HSEsol run on ZrPtGe (F-43m) finished: theoretical VBM–CBM gap = 1.5 eV
DFT (LDA) run on AgCrF3 (I4/mcm), no spin finished: theoretical VBM–CBM gap = 0.0 eV